Calculated properties

At the r2SCAN level, inverse perovskite Sc3InN (-3% axial strain in the [111] direction) (remark: without LO-TO splitting) shows a highest Γ-point phonon frequency of 494 cm^-1.
At the PBEsol level, Ag2InGaO4 (No. 166) (periodic 2/2 multilayer) shows a mean phonon thermal conductivity κph at a temperature of 300 K of 11.77 W/(m·K), a κph(300 K) perpendicular to the c axis of 10.25 W/(m·K), a κph ∥ c at room temperature of 14.81 W/(m·K) and a direction-averaged lattice contribution to the thermal conductivity at room temperature with every element isotopically pure of 11.85 W/(m·K).
According to r2SCAN, Ti2NbSi2 (No. 127) (uniaxially strained by +3% along [110], zero transverse strain) has a wavenumber of the lowest-lying optical phonon at the Brillouin zone centre (negative if imaginary) of 120.8 cm^-1.
At the SevenNet-l3i5 (machine-learned potential) level, YCuIn5 (No. 123) shows a wavenumber of the lowest-lying optical phonon at the Brillouin zone centre (negative if imaginary) of 46.83 cm^-1.